Computed values

Q: What does transition-state theory on rev-vdW-DF2//r2SCAN+rVV10 give for the reaction Ru(tmm)(CO)3 → C7H5O3Ru* + H* (by C-H scission; Ru(tmm)(CO)3 = tricarbonyl(trimethylenemethane)ruthenium) at a full inhibitor layer of acetic acid (bound by AcOH → C2H3O* + O* + ½ H2; 3.9 per nm²), less one molecule per cell, on bare Mo(110) (1.54 nm² cell, gas at 10 Pa) (remark: not checked against measurements; no path to this product was searched; with estimated vibrations)?
A: The log10 of the reverse rate constant in s⁻¹ (250 °C) is 2.8.

Task: estimate the transition-state theory on HSE06-D3(BJ)//r2SCAN+rVV10 result for H2 adsorbed on amorphous HfO$_{2}$ carrying chemisorbed O-MoH(C$_{5}$H$_{5}$)$_{2}$* (from MoCp2H2 + O-H*, H$_{2}$ eliminated), 6.7 OH per nm² (simulation cell cross-section 1.19 nm²) (remark: not checked against measurements; one patch of a glass that a learned potential made; the reference surface relaxed to a lower form).
Answer: log10 of the rate constant of molecular desorption in s⁻¹ (150 °C) 12.7, log10 of the rate constant of molecular desorption in s⁻¹ (250 °C) 12.8, log10 of the rate constant of molecular desorption in s⁻¹ (350 °C) 12.9 and log10 of the rate constant of molecular desorption in s⁻¹ (450 °C) 12.9

Task: estimate the transition-state theory on optB88-vdW//r2SCAN+rVV10 result for H2 adsorbed on Si(100)-(2×1), with one H on each dimer atom, carrying the product of Mo(cht)(CO)3 → Mo(cht)(CO)2* + CO (supercell area 1.18 nm², p$_{gas}$ = 10 Pa) (remark: not checked against measurements).
Answer: log10 of the equilibrium fractional coverage by the intact molecule, ignoring reactions (250 °C) -7.1

Task: estimate the rev-vdW-DF2//r2SCAN+rVV10 result for the reaction O-H* + Ru(PhEt)(Et-chd) → O-Ru(Et-chd)(PhEt·H)* (Ru(PhEt)(Et-chd) = (1-ethyl-1,4-cyclohexadiene)(ethylbenzene)ruthenium) on native oxide of molybdenum, modeled as amorphous MoO$_{3}$ with 4.1 OH per nm² (simulation cell cross-section 1.46 nm²) (remark: not checked against measurements; one patch of a glass that a learned potential made).
Answer: reaction energy (from the separated reactants to the adsorbed products) -0.95 eV

Q: What does optB88-vdW//r2SCAN+rVV10 give for the reaction Ru(C5H5)Et(CO)2* + H2 → RuH(C5H5)(CO)2* + C2H6 on amorphous Si3N4 with 4.3 NH2 and 4.3 NH per nm², carrying the product of RuCpEt(CO)2 → RuC9H10O2* (with new covalent bonds) (1.16 nm² cell) (remark: not checked against measurements; a higher saddle may lie on the way; an approximate top, which may be no true saddle; its edge-sharing tetrahedra may be unusually reactive; one patch of a glass that a learned potential made; the adsorbed and transition states count from slightly different forms of the surface; the reference surface relaxed to a lower form; the slab has a lower form)?
A: The activation barrier (from the adsorbed state) is 1.84 eV.

Task: estimate the transition-state theory on r2SCAN+rVV10 result for the reaction [C6H5N]H* + Hf(NEtMe)4 → [C6H5N]Hf(NEtMe)3* + HNEtMe (Hf(NEtMe)4 = tetrakis(ethylmethylamido)hafnium) at a full inhibitor layer of aniline (bound by aniline → C6H6N* + ½ H2; 1.9 per nm²) on bare ruthenium(0001) (supercell area 1.57 nm², p$_{gas}$ = 10 Pa) (remark: not checked against measurements; with estimated vibrations).
Answer: log10 of the rate constant of desorption of the gaseous product in s⁻¹ (250 °C) 12.5

Q: What does transition-state theory on r2SCAN+rVV10 give for the reaction TiBr4 → TiBr3* + Br* at a full inhibitor layer of butanethiol (bound by BuSH → C4H9S* + ½ H2; 6.1 per nm²) on bare copper(111) (supercell area 1.48 nm², p$_{gas}$ = 10 Pa) (remark: not checked against measurements; a product has no bond to the surface, and might desorb; an inhibitor lifts off the surface, over an unknown barrier; from a constrained structure, not a true saddle; includes a rearrangement of the surface; the inhibitors move aside, over an unknown barrier; the top may be a constrained point on the way into the layer; with estimated vibrations)?
A: The log10 of the reverse rate constant in s⁻¹ (400 °C) is -2.9.

Task: estimate the transition-state theory on r2SCAN+rVV10 result for the reaction [C4H9S]* + Ru(cymene)(chd) → [C4H9S]Ru(cymene)* + chd (Ru(cymene)(chd) = (1,3-cyclohexadiene)(p-cymene)ruthenium) at a full inhibitor layer of butanethiol (bound by BuSH → C4H9S* + ½ H2; 5.6 per nm²), less one molecule per cell, on bare TiN(100) (1.78 nm² cell, gas at 10 Pa) (remark: not checked against measurements; from a constrained structure, not a true saddle; its electronic state is in doubt; the reference layer relaxed to a lower form; with estimated vibrations).
Answer: Arrhenius activation energy of the reaction from the adsorbed state (250 °C) 4.15 eV, log10 of the prefactor of the reaction from the adsorbed state in s⁻¹ (250 °C) 12.6, log10 of the rate constant of the reaction from the adsorbed state in s⁻¹ (250 °C) -27.4 and log10 of the reaction probability per collision (250 °C) -40.8

Q: What does r2SCAN+rVV10 give for the reaction Ru(tmm)(CO)3 → Ru(tmm)(CO)2* + CO (Ru(tmm)(CO)3 = tricarbonyl(trimethylenemethane)ruthenium) at a full inhibitor layer of (dimethylamino)dimethyl(octyl)silane (bound by SiMe2(nOct)(NMe2) + H* → SiC10H23* + C2H7N; 2.8 per nm²) on amorphous SiO2 with 4.1 OH per nm² (1.45 nm² cell) (remark: not checked against measurements; from a constrained structure, not a true saddle; one patch of a glass that a learned potential made; the slab has a lower form)?
A: The transition-state energy (relative to the separated reactants) is 3.46 eV, the activation barrier (from the adsorbed state) is 4.21 eV and the shift of the transition-state energy by the inhibitor (inhibited less uninhibited surface, each at its best site) is 2.42 eV.

Task: estimate the transition-state theory on r2SCAN+rVV10 result for bis(tert-butylimido)bis(dimethylamido)molybdenum adsorbed on a full inhibitor layer of aniline (bound by aniline → C6H6N* + ½ H2; 2.7 per nm²), less one molecule per cell, on bare W(110) (1.48 nm² cell) (remark: not checked against measurements; with estimated vibrations).
Answer: Arrhenius activation energy of molecular desorption (250 °C) 1.14 eV, log10 of the prefactor of molecular desorption in s⁻¹ (250 °C) 19.7, log10 of the rate constant of molecular desorption in s⁻¹ (150 °C) 6.2, log10 of the rate constant of molecular desorption in s⁻¹ (250 °C) 8.8 and log10 of the rate constant of molecular desorption in s⁻¹ (350 °C) 10.5

Q: What does rev-vdW-DF2//r2SCAN+rVV10 give for the reaction [C4H9S]* + Hf(NMe2)4 → NMe2* + [C4H9S]Hf(NMe2)3 (Hf(NMe2)4 = tetrakis(dimethylamido)hafnium) at a full inhibitor layer of butanethiol (bound by BuSH → C4H9S* + H*; 4.4 per nm²) on bare NiSi(010), in the setting Pnma, whose b is the shortest axis (1.13 nm² cell) (remark: not checked against measurements; from a constrained structure, not a true saddle; the slab has a lower form)?
A: The transition-state energy (relative to the separated reactants) is 3.80 eV.

Task: estimate the r2SCAN+rVV10 result for the reaction MoCl5 → MoCl4* + Cl* at a full inhibitor layer of FC6H4NH2 (bound by FC6H4NH2 + OH* → C6H5NF* + H2O; 3.6 per nm²) on a-Al$_{2}$O$_{3}$ with an OH site density of 7.2 sites/nm² (simulation cell cross-section 1.11 nm²) (remark: not checked against measurements; one patch of a glass that a learned potential made; the slab has a lower form).
Answer: reaction energy (from the separated reactants to the adsorbed products) -0.21 eV